Simulation summary

When the 197Au Mössbauer effect in Au₂RhY₈ (space group C2/m, #12) is calculated with DFT-r2SCAN, the quadrupole splitting (QS) at the Au site is -2.31 mm/s, the principal EFG component V_zz at the Au site is -20.6 ×10²¹ V/m² and the EFG asymmetry parameter η at the Au site is 0.59.

We ran DFT-r2SCAN on the 193Ir Mössbauer effect in Ga₄PdIrSc₂ (space group Amm2, #38) and found that its quadrupole splitting (QS) at the Ir site is 1.84 mm/s, its principal EFG component V_zz at the Ir site is 11.9 ×10²¹ V/m² and its EFG asymmetry parameter η at the Ir site is 0.13.

We ran DFT-r2SCAN on the 193Ir Mössbauer effect in IrPSe (space group Pmn2₁, #31) and found that its quadrupole splitting (QS) at the Ir site is 0.85 mm/s, its principal EFG component V_zz at the Ir site is 5.36 ×10²¹ V/m² and its EFG asymmetry parameter η at the Ir site is 0.42.

When the 197Au Mössbauer spectrum of Cs2AuPS4 (space group Pbcm) is calculated with r2SCAN+rVV10, the quadrupole splitting (QS) at the Au site is -5.85 mm/s, the principal EFG component V_zz at the Au site is -55.2 ×10²¹ V/m² and the EFG asymmetry parameter η at the Au site is 0.01.

When the 193Ir Mössbauer effect in IrI₄ (space group C2/m, #12) is calculated with r2SCAN+rVV10, the quadrupole splitting (QS) at the Ir site is 0.68 mm/s, the principal EFG component V_zz at the Ir site is 4.24 ×10²¹ V/m² and the EFG asymmetry parameter η at the Ir site is 0.53.

When the 197Au Mössbauer effect in AuPt₂Hf (space group P4/mmm, #123) is calculated with DFT-r2SCAN, the quadrupole splitting (QS) at the Au site is 2.06 mm/s, the principal EFG component V_zz at the Au site is 19.5 ×10²¹ V/m² and the EFG asymmetry parameter η at the Au site is 0.00.

When the 193Ir Mössbauer spectrum of FeIrBr6 (space group P-31c) is calculated with r2SCAN+rVV10, the quadrupole splitting (QS) at the Ir site is 0.07 mm/s, the principal EFG component V_zz at the Ir site is 0.49 ×10²¹ V/m² and the EFG asymmetry parameter η at the Ir site is 0.00.

When the 197Au Mössbauer effect in Au₂Rb₆S (space group Pnnm, #58) is calculated with DFT-r2SCAN, the quadrupole splitting (QS) at the Au site is 0.23 mm/s, the principal EFG component V_zz at the Au site is 2.04 ×10²¹ V/m² and the EFG asymmetry parameter η at the Au site is 0.53.